{"formula": "YKS₂", "sg": "R3̄m", "case": "+2% biaxial strain parallel to (112̄0), zero out-of-plane strain", "xc": "PBEsol", "static permittivity": 13}
{"formula": "Zn₂SSe", "sg": "P4̄m2", "xc": "PET-OMat-S+D3(BJ) (machine-learned potential)", "mean lattice thermal conductivity at 300 K [W/(m K)]": 18.74, "lattice thermal conductivity across the c axis at 300 K [W/(m K)]": 19.51, "lattice thermal conductivity along the c axis at 300 K [W/(m K)]": 17.20, "mean lattice thermal conductivity at 300 K with a single isotope of each element [W/(m K)]": 19.65}